First-principles data

the gas-phase oxidative addition W(CO)5 + GeH4 → WH(GeH3)(CO)5; ωB97X-D3(BJ); first reactant's Hirshfeld charge on tungsten: 0.13 e; length of the reacting Ge–H bond in the second reactant: 1.53 angstrom; Mayer bond order of the reacting Ge-H bond in the second reactant: 0.96; Hirshfeld charge on Ge in the second reactant: 0.24 e